Relaxed structures from a DFT study of P on Au's site at the intrinsic stacking fault on (111) in Au (Fm-3m)

They can include metastable forms, forms that only their symmetry keeps from distorting, and reference structures, such as a clean host or a free molecule. Many lattices were held, and may come from another functional. Learned potentials proposed many of the starting structures, and made any amorphous part.

A periodic cell with the fault and a point defect at one site (131 Au and 1 P atoms), relaxed in r2SCAN:
132
Lattice="8.7537 -5.054 0 0 10.108 0 0 0 26.2549" pbc="T T T"
Au 1.459 -0.841 2.361
Au 4.377 -0.842 2.356
Au 7.299 -0.843 2.356
Au 0.001 1.684 2.361
Au 2.917 1.684 2.361
Au 5.833 1.682 2.356
Au 8.752 1.688 2.356
Au 1.459 4.212 2.356
Au 4.373 4.211 2.356
Au 7.295 4.212 2.356
Au 2.919 6.742 2.356
Au 5.838 6.736 2.356
Au 2.919 -1.685 4.743
Au 5.833 -1.683 4.731
Au 1.459 0.842 4.743
Au 4.378 0.841 4.743
Au 7.295 0.842 4.739
Au 0.001 3.371 4.743
Au 2.917 3.371 4.743
Au 5.839 3.371 4.731
Au 8.752 3.369 4.743
Au 1.459 5.893 4.731
Au 4.377 5.896 4.739
Au 7.294 5.895 4.743
Au 4.378 -2.526 7.124
Au 7.289 -2.524 7.11
Au 0.002 0.001 7.125
Au 2.916 0.001 7.125
Au 5.835 -0.001 7.124
Au 1.459 2.525 7.125
Au 4.383 2.53 7.11
Au 7.294 2.528 7.124
Au 0.001 5.054 7.124
Au 2.917 5.054 7.124
Au 5.836 5.053 7.124
Au 1.459 7.574 7.11
Au 5.836 -3.362 9.497
Au 1.459 -0.824 9.513
Au 4.362 -0.833 9.509
Au 7.289 -0.846 9.497
Au 0.016 1.676 9.513
Au 2.902 1.676 9.513
Au 5.836 1.692 9.497
Au 1.459 4.194 9.509
Au 4.383 4.208 9.497
Au 7.31 4.22 9.509
Au 0.006 6.735 9.497
Au 2.912 6.735 9.497
Au 7.308 -4.21 11.88
Au 2.91 -1.674 11.88
Au 5.837 -1.686 11.893
Au 4.364 0.844 11.88
Au 7.295 0.842 11.895
Au 0.005 3.357 11.88
Au 2.913 3.357 11.88
Au 5.834 3.368 11.893
Au 1.459 5.898 11.893
Au 4.377 5.896 11.895
Au 0.008 8.434 11.88
P 1.459 0.842 12.412
Au 8.731 -3.356 14.306
Au 4.398 -0.855 14.302
Au 7.294 -0.836 14.307
Au 2.941 1.698 14.306
Au 5.841 1.682 14.307
Au 8.749 1.681 14.307
Au 1.459 4.237 14.302
Au 4.377 4.218 14.307
Au 7.273 4.199 14.302
Au 2.923 6.735 14.307
Au 5.83 6.736 14.307
Au 1.459 9.239 14.306
Au 7.293 -4.208 16.698
Au 5.83 -1.682 16.707
Au 8.75 -1.685 16.698
Au 1.459 0.842 16.708
Au 4.378 0.846 16.698
Au 7.295 0.842 16.711
Au 2.922 3.369 16.698
Au 5.841 3.372 16.707
Au 1.459 5.89 16.707
Au 4.377 5.896 16.711
Au 0.003 8.42 16.698
Au 2.915 8.42 16.698
Au 7.291 -2.525 19.086
Au 2.92 -0.001 19.081
Au 5.835 0.003 19.088
Au 8.752 -0.002 19.088
Au 1.459 2.529 19.081
Au 4.38 2.529 19.086
Au 7.297 2.526 19.088
Au 2.92 5.052 19.088
Au 5.836 5.057 19.088
Au 8.752 5.053 19.081
Au 1.459 7.577 19.086
Au 4.375 7.58 19.088
Au 5.836 -3.37 21.47
Au 1.459 -0.843 21.462
Au 4.375 -0.841 21.465
Au 7.295 -0.842 21.47
Au 0 1.685 21.462
Au 2.918 1.685 21.462
Au 5.836 1.684 21.47
Au 1.459 4.21 21.465
Au 4.376 4.212 21.47
Au 7.296 4.213 21.465
Au -0.001 6.739 21.47
Au 2.919 6.739 21.47
Au 7.295 -4.212 23.849
Au 2.918 -1.684 23.849
Au 5.835 -1.684 23.847
Au 1.459 0.842 23.842
Au 4.376 0.842 23.849
Au 0 3.369 23.849
Au 2.917 3.369 23.849
Au 5.837 3.37 23.847
Au 1.459 5.896 23.847
Au 0 8.424 23.849
Au 7.295 0.842 23.854
Au 4.377 5.896 23.854
Au 4.378 -2.525 26.23
Au 7.296 -2.528 26.23
Au 0.003 0.001 26.23
Au 2.915 0.001 26.23
Au 5.834 -0.002 26.23
Au 1.459 2.524 26.23
Au 4.376 2.526 26.23
Au 7.294 2.529 26.23
Au 0.002 5.053 26.23
Au 2.916 5.053 26.23
Au 5.837 5.052 26.23
Au 1.459 7.582 26.23

A periodic cell with the fault and a point defect at one site (131 Au and 1 P atoms), relaxed in r2SCAN:
132
Lattice="8.7537 -5.054 0 0 10.108 0 0 0 26.2549" pbc="T T T"
Au 7.289 -0.839 2.347
Au 7.3 4.215 2.347
Au 2.918 6.732 2.347
Au 5.836 -3.369 2.355
Au 8.751 -3.369 2.358
Au 4.378 -0.845 2.358
Au 2.918 1.685 2.35
Au 5.839 1.685 2.358
Au 1.457 4.214 2.358
Au 4.379 4.214 2.358
Au 0 6.739 2.355
Au 1.458 9.263 2.358
Au 7.295 -4.21 4.742
Au 5.834 -1.685 4.742
Au 8.743 -1.678 4.725
Au 1.46 0.843 4.73
Au 4.376 0.843 4.73
Au 7.295 0.844 4.742
Au 2.918 3.368 4.73
Au 5.847 3.376 4.725
Au 1.458 5.895 4.742
Au 4.378 5.895 4.742
Au 0.001 8.423 4.742
Au 2.918 8.41 4.725
Au 7.296 -2.521 7.121
Au 0.013 0.007 7.119
Au 2.918 0.017 7.111
Au 5.823 0.007 7.119
Au 8.749 -0.004 7.121
Au 1.473 2.519 7.111
Au 4.362 2.519 7.111
Au 7.293 2.533 7.121
Au 2.918 5.039 7.119
Au 5.84 5.05 7.121
Au 1.465 7.579 7.121
Au 4.371 7.579 7.121
Au 5.836 -3.369 9.502
Au 1.478 -0.826 9.485
Au 4.358 -0.826 9.485
Au 7.287 -0.838 9.501
Au 0.024 1.693 9.485
Au 5.812 1.693 9.485
Au 1.464 4.187 9.485
Au 4.372 4.187 9.485
Au 7.303 4.216 9.501
Au 0 6.739 9.502
Au 2.918 6.729 9.501
P 2.918 1.685 10.03
Au 7.292 -4.204 11.897
Au 5.831 -1.69 11.897
Au 8.727 -1.669 11.901
Au 1.437 0.829 11.915
Au 4.399 0.829 11.915
Au 7.297 0.849 11.897
Au 2.918 3.395 11.915
Au 5.863 3.385 11.901
Au 1.452 5.895 11.897
Au 4.384 5.895 11.897
Au 0.005 8.418 11.897
Au 2.918 8.392 11.901
Au 5.836 -3.369 14.319
Au 8.752 -3.374 14.307
Au 4.382 -0.842 14.307
Au 7.299 -0.845 14.312
Au 2.918 1.685 14.334
Au 5.838 1.68 14.307
Au 1.462 4.216 14.307
Au 4.374 4.216 14.307
Au 7.29 4.209 14.312
Au 0 6.739 14.319
Au 2.918 6.744 14.312
Au 1.454 9.266 14.307
Au 2.918 -1.686 16.697
Au 5.837 -1.686 16.708
Au 1.456 0.84 16.707
Au 4.38 0.84 16.707
Au 7.297 0.842 16.708
Au -0.001 3.37 16.697
Au 2.918 3.373 16.707
Au 5.837 3.37 16.697
Au 8.753 3.368 16.708
Au 1.458 5.898 16.708
Au 4.378 5.898 16.708
Au 7.293 5.896 16.708
Au 4.377 -2.524 19.087
Au 7.297 -2.529 19.087
Au -0.001 0 19.084
Au 2.918 -0.001 19.084
Au 5.837 0 19.084
Au 1.458 2.528 19.084
Au 4.378 2.528 19.084
Au 7.292 2.525 19.087
Au 0.003 5.053 19.087
Au 2.918 5.055 19.084
Au 5.833 5.053 19.087
Au 1.458 7.584 19.087
Au 5.836 -3.369 21.468
Au 1.459 -0.841 21.468
Au 4.377 -0.841 21.468
Au 7.295 -0.842 21.464
Au 0.001 1.684 21.468
Au 2.918 1.685 21.462
Au 5.835 1.684 21.468
Au 1.46 4.211 21.468
Au 4.376 4.211 21.468
Au 7.295 4.212 21.464
Au 0 6.739 21.468
Au 2.918 6.739 21.464
Au 7.296 -4.212 23.847
Au 2.918 -1.686 23.845
Au 5.836 -1.684 23.847
Au 1.461 0.844 23.847
Au 4.375 0.844 23.847
Au 7.294 0.842 23.847
Au -0.001 3.37 23.845
Au 2.918 3.367 23.847
Au 5.837 3.37 23.845
Au 1.46 5.896 23.847
Au 4.376 5.896 23.847
Au 0 8.424 23.847
Au 4.377 -2.525 26.227
Au 7.296 -2.528 26.227
Au 0.002 0.001 26.226
Au 2.918 -0.001 26.231
Au 5.833 0.001 26.226
Au 1.458 2.528 26.231
Au 4.378 2.528 26.231
Au 7.294 2.526 26.227
Au 0.002 5.054 26.227
Au 2.918 5.051 26.226
Au 5.834 5.054 26.227
Au 1.458 7.583 26.227

A periodic cell with the fault and a point defect at one site (131 Au and 1 P atoms), relaxed in r2SCAN:
132
Lattice="8.7537 -5.054 0 0 10.108 0 0 0 26.2549" pbc="T T T"
Au 5.838 -3.371 2.362
Au 1.458 -0.842 2.359
Au 4.377 -0.842 2.361
Au 7.294 -0.842 2.361
Au 0 1.683 2.359
Au 2.916 1.683 2.362
Au 5.836 1.684 2.361
Au 1.46 4.212 2.361
Au 4.377 4.212 2.361
Au 7.296 4.212 2.359
Au 0 6.741 2.362
Au 2.917 6.738 2.361
Au 2.919 -1.686 4.741
Au 5.837 -1.686 4.744
Au 4.375 0.842 4.744
Au 7.296 0.844 4.744
Au 0 3.371 4.741
Au 2.917 3.368 4.744
Au 5.834 3.368 4.741
Au 1.458 5.898 4.744
Au 4.378 5.896 4.744
Au 7.303 -4.216 4.754
Au 1.451 0.838 4.754
Au 0 8.432 4.754
Au 4.377 -2.527 7.127
Au 7.303 -2.541 7.128
P 0 0 7.13
Au 2.902 0 7.128
Au 5.836 0 7.127
Au 1.451 2.513 7.128
Au 4.377 2.527 7.127
Au 7.303 2.541 7.128
Au 0 5.054 7.127
Au 2.918 5.054 7.127
Au 5.851 5.054 7.128
Au 1.451 7.594 7.128
Au 5.834 -3.368 9.513
Au 1.451 -0.838 9.501
Au 4.375 -0.842 9.51
Au 7.295 -0.844 9.51
Au 0 1.676 9.501
Au 2.92 1.686 9.513
Au 5.837 1.686 9.51
Au 1.458 4.21 9.51
Au 4.378 4.212 9.51
Au 7.303 4.216 9.501
Au 0 6.736 9.513
Au 2.917 6.74 9.51
Au 7.296 -4.212 11.905
Au 2.917 -1.684 11.901
Au 5.837 -1.684 11.904
Au 1.458 0.842 11.905
Au 4.377 0.841 11.904
Au 7.294 0.843 11.904
Au 0 3.368 11.901
Au 2.917 3.37 11.904
Au 5.837 3.37 11.901
Au 1.46 5.897 11.904
Au 4.377 5.895 11.904
Au 0 8.424 11.905
Au 5.834 -3.368 14.309
Au 1.458 -0.842 14.309
Au 4.376 -0.841 14.309
Au 7.294 -0.844 14.309
Au 0 1.684 14.309
Au 2.92 1.686 14.309
Au 5.837 1.685 14.309
Au 1.459 4.21 14.309
Au 4.378 4.213 14.309
Au 7.296 4.212 14.309
Au 0 6.737 14.309
Au 2.916 6.739 14.309
Au 7.295 -4.212 16.703
Au 2.917 -1.684 16.701
Au 5.836 -1.685 16.7
Au 1.459 0.842 16.703
Au 4.377 0.842 16.7
Au 7.295 0.843 16.7
Au 0 3.368 16.701
Au 2.917 3.369 16.7
Au 5.837 3.37 16.701
Au 1.459 5.897 16.7
Au 4.377 5.896 16.7
Au 0 8.423 16.703
Au 4.377 -2.527 19.083
Au 7.294 -2.526 19.085
Au 0 0 19.085
Au 2.919 0 19.085
Au 5.836 0 19.084
Au 1.459 2.528 19.085
Au 4.377 2.527 19.083
Au 7.294 2.526 19.085
Au 0 5.054 19.083
Au 2.918 5.054 19.084
Au 5.835 5.054 19.085
Au 1.46 7.58 19.085
Au 5.834 -3.368 21.467
Au 1.459 -0.842 21.466
Au 4.376 -0.842 21.467
Au 7.295 -0.843 21.467
Au 0 1.685 21.466
Au 2.919 1.686 21.467
Au 5.836 1.685 21.467
Au 1.459 4.211 21.467
Au 4.377 4.212 21.467
Au 7.295 4.212 21.466
Au 0 6.737 21.467
Au 2.917 6.739 21.467
Au 7.294 -4.211 23.848
Au 2.918 -1.685 23.85
Au 1.459 0.843 23.848
Au 0 3.369 23.85
Au 5.836 3.369 23.85
Au 0 8.423 23.848
Au 5.836 -1.685 23.851
Au 4.376 0.842 23.851
Au 7.295 0.843 23.851
Au 2.917 3.369 23.851
Au 1.459 5.897 23.851
Au 4.377 5.896 23.851
Au 4.377 -2.527 26.234
Au 7.295 -2.526 26.232
Au 0 0 26.228
Au 2.919 -0.001 26.232
Au 5.836 0 26.233
Au 1.459 2.528 26.232
Au 4.377 2.527 26.234
Au 7.294 2.527 26.232
Au 0 5.054 26.234
Au 2.918 5.054 26.233
Au 5.835 5.053 26.232
Au 1.46 7.581 26.232

A periodic cell with the fault and a point defect at one site (131 Au and 1 P atoms), relaxed in r2SCAN:
132
Lattice="8.7537 -5.054 0 0 10.108 0 0 0 26.2549" pbc="T T T"
Au 5.836 -3.369 2.361
Au 1.467 -0.829 2.361
Au 4.369 -0.829 2.361
Au 7.295 -0.842 2.361
Au 0.016 1.685 2.361
P 2.918 1.685 2.361
Au 5.82 1.685 2.361
Au 1.467 4.198 2.361
Au 4.369 4.198 2.361
Au 7.295 4.212 2.361
Au 0 6.739 2.361
Au 2.918 6.739 2.361
Au 7.296 -4.212 4.745
Au 5.835 -1.683 4.745
Au 8.752 -1.684 4.747
Au 1.467 0.847 4.735
Au 4.369 0.847 4.735
Au 7.293 0.842 4.745
Au 2.918 3.36 4.735
Au 5.838 3.37 4.747
Au 1.46 5.895 4.745
Au 4.376 5.895 4.745
Au 0.001 8.425 4.745
Au 2.918 8.421 4.747
Au 4.377 -2.527 7.128
Au 7.295 -2.527 7.128
Au 0.002 0.001 7.126
Au 2.918 0.001 7.129
Au 5.834 0.001 7.126
Au 1.46 2.526 7.129
Au 4.376 2.526 7.129
Au 7.295 2.526 7.128
Au 0 5.054 7.128
Au 2.918 5.052 7.126
Au 5.835 5.054 7.128
Au 1.458 7.581 7.128
Au 5.836 -3.369 9.51
Au 1.459 -0.843 9.511
Au 4.377 -0.843 9.511
Au 7.294 -0.842 9.509
Au -0.001 1.685 9.511
Au 2.918 1.685 9.515
Au 5.837 1.685 9.511
Au 1.458 4.212 9.511
Au 4.378 4.212 9.511
Au 7.295 4.212 9.509
Au 0 6.739 9.51
Au 2.918 6.738 9.509
Au 7.296 -4.211 11.902
Au 2.918 -1.686 11.903
Au 5.835 -1.684 11.902
Au 1.459 0.842 11.905
Au 4.377 0.842 11.905
Au 7.294 0.843 11.902
Au -0.001 3.37 11.903
Au 2.918 3.369 11.905
Au 5.837 3.37 11.903
Au 1.459 5.895 11.902
Au 4.377 5.895 11.902
Au 0.001 8.424 11.902
Au 5.836 -3.369 14.309
Au 8.753 -3.369 14.309
Au 4.377 -0.843 14.309
Au 7.296 -0.843 14.308
Au 2.918 1.685 14.308
Au 5.837 1.685 14.309
Au 1.458 4.212 14.309
Au 4.377 4.212 14.309
Au 7.294 4.211 14.308
Au 0 6.739 14.309
Au 2.918 6.739 14.308
Au 1.458 9.265 14.309
Au 7.295 -4.211 16.702
Au 5.835 -1.684 16.702
Au 8.752 -1.684 16.702
Au 1.459 0.842 16.7
Au 4.377 0.842 16.7
Au 7.294 0.843 16.702
Au 2.918 3.369 16.7
Au 5.837 3.37 16.702
Au 1.459 5.896 16.702
Au 4.377 5.896 16.702
Au 0.001 8.424 16.702
Au 2.918 8.422 16.702
Au 4.377 -2.526 19.086
Au 7.295 -2.527 19.086
Au 0 0 19.084
Au 2.918 0 19.083
Au 5.836 0 19.084
Au 1.459 2.527 19.083
Au 4.377 2.527 19.083
Au 7.294 2.527 19.086
Au 0 5.054 19.086
Au 2.918 5.054 19.084
Au 5.835 5.054 19.086
Au 1.459 7.581 19.086
Au 5.836 -3.369 21.467
Au 8.753 -3.37 21.467
Au 4.378 -0.843 21.467
Au 7.295 -0.842 21.469
Au 2.918 1.685 21.463
Au 5.837 1.684 21.467
Au 1.459 4.213 21.467
Au 4.377 4.213 21.467
Au 7.295 4.212 21.469
Au 0 6.739 21.467
Au 2.918 6.739 21.469
Au 1.458 9.265 21.467
Au 7.295 -4.211 23.849
Au 5.835 -1.685 23.849
Au 1.46 0.843 23.848
Au 4.376 0.843 23.848
Au 7.295 0.843 23.849
Au 2.918 3.368 23.848
Au 1.458 5.896 23.849
Au 4.377 5.896 23.849
Au 0 8.423 23.849
Au 2.918 -1.682 23.851
Au 0.002 3.368 23.851
Au 5.834 3.368 23.851
Au 4.376 -2.526 26.232
Au 7.296 -2.527 26.232
Au 2.918 0.009 26.242
Au 5.838 -0.001 26.23
Au 1.467 2.522 26.242
Au 4.369 2.522 26.242
Au 7.293 2.527 26.232
Au 0.001 5.053 26.232
Au 2.918 5.056 26.23
Au 5.835 5.053 26.232
Au 8.752 5.053 26.23
Au 1.46 7.582 26.232

A periodic cell with the fault and a point defect at one site (131 Au and 1 P atoms), relaxed in r2SCAN:
132
Lattice="8.7537 -5.054 0 0 10.108 0 0 0 26.2549" pbc="T T T"
Au 5.834 -3.368 2.365
Au 1.451 -0.838 2.352
Au 4.375 -0.842 2.362
Au 7.296 -0.844 2.362
Au 0 1.675 2.352
Au 2.92 1.686 2.365
Au 5.837 1.686 2.362
Au 1.458 4.21 2.362
Au 4.379 4.212 2.362
Au 7.303 4.216 2.352
Au 0 6.737 2.365
Au 2.917 6.74 2.362
Au 7.296 -4.212 4.746
Au 2.916 -1.683 4.743
Au 5.836 -1.684 4.745
Au 1.458 0.842 4.746
Au 4.377 0.842 4.745
Au 7.294 0.842 4.745
Au 0 3.367 4.743
Au 2.917 3.37 4.745
Au 5.838 3.371 4.743
Au 1.46 5.896 4.745
Au 4.377 5.896 4.745
Au 0 8.424 4.746
Au 4.377 -2.527 7.126
Au 7.294 -2.527 7.128
Au 0 0 7.132
Au 2.919 0.001 7.128
Au 5.836 0 7.127
Au 1.46 2.527 7.128
Au 4.377 2.527 7.126
Au 7.295 2.526 7.128
Au 0 5.054 7.126
Au 2.918 5.054 7.127
Au 5.835 5.055 7.128
Au 1.459 7.58 7.128
Au 5.836 -3.369 9.51
Au 1.459 -0.843 9.511
Au 4.376 -0.842 9.509
Au 7.295 -0.843 9.509
Au 0 1.685 9.511
Au 2.918 1.685 9.51
Au 5.836 1.685 9.509
Au 1.459 4.211 9.509
Au 4.377 4.212 9.509
Au 7.294 4.211 9.511
Au 0 6.738 9.51
Au 2.917 6.739 9.509
Au 7.294 -4.211 11.904
Au 2.918 -1.685 11.904
Au 5.836 -1.685 11.903
Au 1.459 0.843 11.904
Au 4.377 0.843 11.903
Au 7.295 0.842 11.903
Au 0 3.37 11.904
Au 2.918 3.369 11.903
Au 5.835 3.369 11.904
Au 1.459 5.896 11.903
Au 4.377 5.897 11.903
Au 0 8.423 11.904
Au 5.835 -3.369 14.308
Au 1.459 -0.843 14.308
Au 4.377 -0.843 14.309
Au 7.295 -0.842 14.309
Au 0 1.685 14.308
Au 2.918 1.685 14.308
Au 5.836 1.685 14.309
Au 1.459 4.212 14.309
Au 4.377 4.211 14.309
Au 7.294 4.211 14.308
Au 0 6.738 14.308
Au 2.918 6.739 14.309
Au 7.294 -4.211 16.7
Au 2.918 -1.685 16.702
Au 5.836 -1.685 16.703
Au 1.459 0.843 16.7
Au 4.376 0.842 16.703
Au 7.295 0.843 16.703
Au 0 3.37 16.702
Au 2.917 3.369 16.703
Au 5.836 3.369 16.702
Au 1.459 5.897 16.703
Au 4.377 5.896 16.703
Au 0 8.423 16.7
Au 4.377 -2.527 19.086
Au 7.295 -2.526 19.084
Au 0 0 19.079
Au 2.919 -0.001 19.084
Au 5.836 0 19.084
Au 1.459 2.528 19.084
Au 4.377 2.527 19.086
Au 7.294 2.527 19.084
Au 0 5.054 19.086
Au 2.918 5.054 19.084
Au 5.835 5.053 19.084
Au 1.46 7.581 19.084
Au 5.838 -3.371 21.468
Au 1.458 -0.842 21.465
Au 4.377 -0.842 21.467
Au 7.294 -0.842 21.467
Au 0 1.683 21.465
Au 2.916 1.683 21.468
Au 5.836 1.684 21.467
Au 1.46 4.211 21.467
Au 4.377 4.212 21.467
Au 7.296 4.212 21.465
Au 0 6.741 21.468
Au 2.917 6.738 21.467
Au 2.92 -1.686 23.847
Au 5.837 -1.686 23.85
Au 4.375 0.842 23.85
Au 7.296 0.844 23.85
Au 0 3.371 23.847
Au 2.917 3.368 23.85
Au 5.834 3.368 23.847
Au 1.458 5.898 23.85
Au 4.379 5.896 23.85
Au 7.303 -4.216 23.86
Au 1.451 0.838 23.86
Au 0 8.433 23.86
Au 4.377 -2.527 26.233
Au 7.303 -2.541 26.233
P 0 0 26.233
Au 2.902 0 26.233
Au 5.836 0 26.233
Au 1.451 2.513 26.233
Au 4.377 2.527 26.233
Au 7.303 2.541 26.233
Au 0 5.054 26.233
Au 2.918 5.054 26.233
Au 5.852 5.054 26.233
Au 1.451 7.595 26.233

A periodic cell with the fault and a point defect at one site (131 Au and 1 P atoms), relaxed in r2SCAN:
132
Lattice="8.7537 -5.054 0 0 10.108 0 0 0 26.2549" pbc="T T T"
Au 5.841 -3.362 2.359
Au 1.463 -0.835 2.355
Au 4.382 -0.836 2.355
Au 7.301 -0.834 2.361
Au 0.004 1.694 2.357
Au 2.922 1.693 2.355
Au 5.84 1.692 2.358
Au 1.463 4.221 2.36
Au 4.379 4.22 2.36
Au 7.299 4.219 2.357
Au 0.003 6.748 2.36
Au 2.923 6.747 2.359
Au 7.301 -4.205 4.739
Au 2.918 -1.678 4.74
Au 5.834 -1.675 4.736
Au 1.463 0.849 4.736
Au 4.378 0.847 4.736
Au 7.299 0.853 4.741
Au 0.005 3.379 4.74
Au 2.92 3.378 4.737
Au 5.846 3.38 4.735
Au 1.462 5.911 4.745
Au 4.38 5.905 4.739
Au 0.007 8.432 4.743
Au 4.376 -2.521 7.12
Au 7.291 -2.521 7.109
Au 0.004 0.013 7.132
Au 2.922 0.009 7.125
Au 5.843 0.008 7.116
Au 1.458 2.529 7.119
Au 4.389 2.533 7.102
Au 7.304 2.538 7.126
Au 0.006 5.06 7.122
Au 2.916 5.055 7.116
Au 5.838 5.061 7.118
Au 1.461 7.606 7.141
Au 7.296 -0.851 9.498
Au 1.467 -0.797 9.539
Au 4.391 -0.844 9.495
Au 0.006 1.697 9.521
Au 2.917 1.707 9.495
Au 5.839 1.676 9.5
Au 1.456 4.199 9.512
Au 4.383 4.197 9.491
Au 7.294 4.218 9.506
Au 0.006 6.733 9.5
Au 2.918 6.718 9.488
Au 5.837 6.732 9.501
Au 7.35 -4.227 11.9
Au 5.897 -1.7 11.897
Au 4.283 0.82 11.898
Au 7.246 0.835 11.897
Au 0.025 3.327 11.9
Au 2.893 3.342 11.896
Au 5.791 3.34 11.897
Au 8.686 3.299 11.905
Au 1.443 5.855 11.901
Au 4.421 5.854 11.897
Au 3.03 8.274 11.906
P 1.6 0.17 11.985
Au 8.738 -3.356 14.3
Au 1.459 -0.81 14.326
Au 4.398 -0.843 14.326
Au 7.294 -0.849 14.31
Au 2.921 1.703 14.313
Au 5.843 1.678 14.308
Au 1.452 4.193 14.303
Au 4.376 4.196 14.314
Au 7.279 4.219 14.312
Au 0.005 6.728 14.317
Au 2.911 6.714 14.331
Au 5.823 6.732 14.309
Au 5.837 -1.695 16.711
Au 4.378 0.837 16.707
Au 7.294 0.836 16.708
Au 1.459 0.854 16.709
Au 0 3.37 16.709
Au 2.919 3.372 16.711
Au 5.842 3.361 16.706
Au 1.459 5.89 16.703
Au 4.383 5.889 16.712
Au 7.298 5.889 16.705
Au 0.008 8.421 16.695
Au 2.915 8.422 16.703
Au 7.296 -2.531 19.085
Au 0.004 -0.003 19.088
Au 2.921 -0.001 19.09
Au 5.838 -0.002 19.091
Au 1.462 2.524 19.091
Au 4.383 2.524 19.084
Au 7.303 2.526 19.084
Au 0.003 5.054 19.087
Au 2.92 5.054 19.087
Au 5.84 5.052 19.09
Au 1.462 7.579 19.089
Au 4.375 7.58 19.089
Au 5.841 -3.37 21.468
Au 1.462 -0.841 21.472
Au 4.379 -0.841 21.47
Au 7.3 -0.843 21.465
Au 0.003 1.686 21.469
Au 2.922 1.687 21.47
Au 5.838 1.685 21.467
Au 1.462 4.214 21.467
Au 4.378 4.212 21.465
Au 7.3 4.212 21.468
Au 0.002 6.741 21.469
Au 2.922 6.74 21.47
Au 5.84 -1.681 23.847
Au 1.463 0.846 23.848
Au 5.84 3.373 23.846
Au 1.463 5.898 23.849
Au 7.298 -4.208 23.852
Au 2.923 -1.682 23.853
Au 4.382 0.847 23.852
Au 7.299 0.845 23.85
Au 0.003 3.374 23.851
Au 2.922 3.374 23.851
Au 4.381 5.899 23.851
Au 0.003 8.425 23.852
Au 4.381 -2.521 26.23
Au 7.297 -2.52 26.232
Au 0.005 0.007 26.23
Au 2.92 0.006 26.23
Au 5.839 0.006 26.231
Au 1.463 2.532 26.229
Au 4.382 2.534 26.231
Au 7.298 2.534 26.23
Au 0.004 5.059 26.233
Au 2.921 5.059 26.232
Au 5.841 5.06 26.231
Au 1.462 7.584 26.232

A periodic cell with the fault and a point defect at one site (131 Au and 1 P atoms), relaxed in r2SCAN:
132
Lattice="8.7537 -5.054 0 0 10.108 0 0 0 26.2549" pbc="T T T"
Au 7.29 -0.835 2.349
Au 7.3 4.219 2.349
Au 5.834 -3.364 2.355
Au 1.459 -0.838 2.36
Au 4.377 -0.838 2.36
Au 0 1.687 2.358
Au 2.918 1.689 2.353
Au 5.836 1.687 2.358
Au 1.459 4.217 2.358
Au 4.376 4.217 2.358
Au 0.001 6.744 2.355
Au 2.918 6.745 2.356
Au 7.29 -4.204 4.737
Au 2.918 -1.679 4.74
Au 5.834 -1.678 4.741
Au 8.744 -1.676 4.724
Au 7.3 0.85 4.737
Au 1.458 0.853 4.74
Au 4.377 0.853 4.74
Au 2.918 3.37 4.737
Au 5.845 3.378 4.724
Au 1.461 5.897 4.739
Au 4.375 5.897 4.739
Au 0.002 8.43 4.741
Au 7.294 -2.522 7.116
Au 0.003 0.01 7.116
Au 2.918 0.032 7.12
Au 5.833 0.01 7.116
Au 1.473 2.531 7.128
Au 4.363 2.531 7.128
Au 7.295 2.532 7.116
Au 0 5.048 7.117
Au 2.918 5.042 7.125
Au 5.836 5.048 7.117
Au 1.463 7.578 7.113
Au 4.372 7.578 7.113
Au 5.84 -3.351 9.499
Au 4.393 -0.88 9.508
Au 7.312 -0.823 9.499
Au 0.016 1.698 9.484
Au 5.82 1.698 9.484
Au 8.749 1.703 9.499
Au 1.477 4.176 9.495
Au 4.359 4.176 9.495
Au 7.278 4.231 9.499
Au 2.918 6.701 9.504
Au 1.443 9.228 9.508
P 2.918 1.159 9.864
Au 7.307 -4.215 11.896
Au 5.84 -1.699 11.916
Au 8.75 -1.67 11.89
Au 7.283 0.839 11.896
Au 1.449 0.86 11.926
Au 4.387 0.86 11.926
Au 2.918 3.403 11.894
Au 5.84 3.384 11.89
Au 8.749 3.355 11.916
Au 1.445 5.887 11.893
Au 4.391 5.887 11.893
Au 2.918 8.36 11.943
Au 4.378 -0.854 14.318
Au 7.295 -0.858 14.31
Au 0.001 1.667 14.298
Au 2.918 1.684 14.329
Au 5.835 1.667 14.298
Au 1.455 4.199 14.311
Au 4.381 4.199 14.311
Au 7.294 4.196 14.31
Au 0.001 6.723 14.316
Au 2.918 6.717 14.325
Au 5.835 6.723 14.316
Au 1.458 9.254 14.318
Au 5.836 -1.696 16.708
Au 8.749 -1.698 16.696
Au 1.458 0.833 16.708
Au 4.378 0.833 16.708
Au 7.295 0.834 16.703
Au 2.918 3.363 16.708
Au 5.84 3.356 16.696
Au 1.457 5.885 16.707
Au 4.379 5.885 16.707
Au 7.295 5.888 16.703
Au 0 8.412 16.708
Au 2.918 8.414 16.706
Au 7.297 -2.535 19.087
Au 2.918 -0.007 19.089
Au 5.837 -0.006 19.084
Au 1.457 2.522 19.085
Au 4.378 2.522 19.085
Au 7.292 2.519 19.087
Au 0.002 5.046 19.084
Au 2.918 5.048 19.086
Au 5.834 5.046 19.084
Au 8.753 5.048 19.084
Au 1.458 7.575 19.086
Au 4.378 7.575 19.086
Au 4.379 -0.846 21.467
Au 7.295 -0.845 21.464
Au 0 1.682 21.47
Au 2.918 1.683 21.464
Au 5.836 1.682 21.47
Au 1.459 4.21 21.469
Au 4.376 4.21 21.469
Au 7.294 4.209 21.464
Au 0 6.736 21.468
Au 2.918 6.736 21.466
Au 5.836 6.736 21.468
Au 1.457 9.262 21.467
Au 7.295 -4.211 23.849
Au 5.836 -1.685 23.848
Au 8.752 -1.684 23.847
Au 1.461 0.843 23.846
Au 4.375 0.843 23.846
Au 7.295 0.843 23.849
Au 2.918 3.368 23.849
Au 5.838 3.37 23.847
Au 1.46 5.895 23.849
Au 4.376 5.895 23.849
Au -0.001 8.423 23.848
Au 2.918 8.422 23.845
Au 4.377 -2.522 26.229
Au 7.296 -2.525 26.231
Au 0.002 0.003 26.226
Au 2.918 0.001 26.23
Au 5.834 0.003 26.226
Au 1.458 2.529 26.23
Au 4.378 2.529 26.23
Au 7.294 2.529 26.231
Au 0.002 5.055 26.231
Au 2.918 5.055 26.233
Au 5.834 5.055 26.231
Au 1.459 7.586 26.229
